Q: What does DFT (r2SCAN) give for a Ga atom (bonded to 5 O at 1.86 to 2.07 Å) in non-crystalline In–Ga–Zn oxide with [In]:[Ga]:[Zn] = 4:2:3 (defect-free, quenched sample 2) (remark: such values missed their lab check; a learned potential made the glass)?
A: The C_Q(⁷¹Ga) is -10.7 MHz and the EFG tensor asymmetry is 0.80.

Q: What does LAK on r2SCAN geometries give for a Ga atom (bonded to 4 O at 1.82 to 1.94 Å) in amorphous InGaZnO4 quenched at 270 K/ps (defect-free, quenched sample 2) (remark: such values missed their lab check; a learned potential made the glass)?
A: The C_Q(⁷¹Ga) is 20.4 MHz.

Q: What does HSE06 on r2SCAN geometries give for a Ga atom (with a share of the trapped electrons; neighbours O at 1.87, 1.88 and 1.95 Å; nearest metal Zn at 2.72 Å; 1.56 Å from the defect) at an O vacancy (charge 0; the missing O was bonded to 1 Ga and 2 Zn; nearest metals Ga at 1.6 Å, Zn at 1.7 Å, Zn at 1.8 Å, In at 3.0 Å and Ga at 3.4 Å) in amorphous In-Ga-Zn oxide (In:Ga:Zn = 5:1:3) (remark: such values missed their lab check; a learned potential made the glass)?
A: The C_Q(⁷¹Ga) is 14.9 MHz and the EFG tensor asymmetry is 0.15.

Q: What does HSE06 on r2SCAN geometries give for a Ga atom (bonded to 4 O at 1.83 to 1.86 Å) in a-In-Ga-O (cation ratio In:Ga = 3:1) (defect-free, quenched sample 3) (remark: such values missed their lab check; a learned potential made the glass)?
A: The C_Q(⁷¹Ga) is -14.5 MHz.